Calculated properties

wurtzite gallium nitride, Oᵢ center, charge -1, spin 1/2, about Cs symmetry, nucleus: Ga with 1 O at 1.80 Å and 3 N at 1.93 to 1.94 Å, 3.13 Å from the atom with the most spin by r2SCAN on HSE06 geometries (remark: this charge is never the stable one) → ⁶⁹Ga quadrupole coupling constant 38.1 MHz, net spin within the atom's Voronoi cell -0.004 electrons
β-gallium oxide in C2/m, V_Ga center, charge -2, spin 1/2, on the Ga site with 4 O at a mean 1.84 Å, about Cs symmetry, nucleus: Ga with 4 O at 1.83 to 1.87 Å, 4.29 Å from the atom with the most spin by DFT-HSE06 (remark: the state is in doubt) → ⁶⁹Ga quadrupole coupling constant 15.4 MHz, asymmetry parameter η 0.46, net spin within the atom's Voronoi cell 0.000 electrons
IGZO in P2/m, Li_Zn center, Ga and Zn ordered in rows, charge +1, spin 1, about C1 symmetry, nucleus: Ga with 5 O at 1.85 to 2.10 Å, 1.98 Å from the atom with the most spin, mean of 2 alike by DD-PBE0 on HSE06 geometries → ⁶⁹Ga quadrupole coupling constant 22.8 MHz, net spin within the atom's Voronoi cell -0.010 electrons